Calculated properties

Hf2Ni2Sn [P4/mbm], -0.5% uniaxial strain along [001] by DFT (PBE) => mean ε_trans 0.178 %
GaAlP₂ [#156], uniaxially strained by -1% along [112̄0] by DFT (PBEsol) => mean ε_trans 0.238 %
Ba₂TiSnO₆ [#123], uniaxially strained by +2.4% along [001] by r2SCAN meta-GGA => mean ε_trans -0.573 %
B2 CuZr, uniaxially strained by -0.8% along [110] by DFT (PBEsol) (remark: doubtful) => mean ε_trans 0.301 %
AuCuSn₂ [#164], uniaxially strained by +1.5% along [0001] by DFT (PBEsol) => mean ε_trans -0.434 %
PtNiTe₂ [#164], uniaxially strained by -0.75% along [11̄00] by DFT (PBE) => mean ε_trans 0.314 %
CuAu-I ordered InGaAs2 [P-4m2], +1.5% uniaxial strain along [110] by DFT (PBE) => mean ε_trans -0.488 %
Cu2Sb [P4/nmm], -0.5% uniaxial strain along [110] by r2SCAN meta-GGA => mean ε_trans 0.176 %
TaVN₂ [#174], uniaxially strained by +0.75% along [11̄00] by r2SCAN meta-GGA => mean ε_trans -0.192 %
Ba₃BPO₇ [#186], uniaxially strained by -0.75% along [0001] by r2SCAN meta-GGA => mean ε_trans 0.169 %
Si₂VMo₂N₅ [#160], uniaxially strained by -1.5% along [0001] by DFT (PBEsol) => mean ε_trans 0.282 %
MgLa₂Ge₂ [#127], uniaxially strained by -1% along [110] by DFT (PBEsol) => mean ε_trans 0.203 %